Simulation summary

| compound | system | functional | remark | result |
|---|---|---|---|---|
| HfO₂/Ga-terminated GaAs(001) | mean line of the regular As atoms inside the GaAs in a stack | r2SCAN ΔSCF on HSE06 geometries | one small model of the interface | As 3d binding energy relative to gas-phase AsH₃ (solid referenced to the GaAs valence band maximum, gas to the vacuum level) -8.22 eV |
| coherently strained In₀.₅Al₀.₅As on In₀.₅Ga₀.₅As(001) | mean line of the regular As atoms inside the In0.5Ga0.5As in a stack | r2SCAN ΔSCF on HSE06 geometries | one small model of the interface; the alloy is an ordered stand-in | As 3d binding energy relative to gas-phase AsH₃ (solid referenced to the In₀.₅Ga₀.₅As valence band maximum, gas to the vacuum level) -8.39 eV |
| Al₂O₃/cation-terminated In₀.₅Ga₀.₅As(001) | mean line of the regular As atoms inside the In0.5Ga0.5As in a stack | r2SCAN ΔSCF on HSE06 geometries | one small model of the interface; the alloy is an ordered stand-in | As 3d binding energy relative to gas-phase AsH₃ (solid referenced to the In₀.₅Ga₀.₅As valence band maximum, gas to the vacuum level) -8.34 eV |
| pseudomorphic In0.5Ga0.5P on GaAs(001) | mean line of the regular As atoms inside the GaAs in a stack | PBEsol ΔSCF on HSE06 geometries | one small model of the interface; the alloy is an ordered stand-in | As 3d binding energy relative to gas-phase AsH₃ (solid referenced to the GaAs valence band maximum, gas to the vacuum level) -7.94 eV |